crystal	case	method	H–W–H angle [°]
gaseous WH2F3⁺	singlet, cation of: trifluorodihydridotungsten	ωB97X-D3(BJ)	122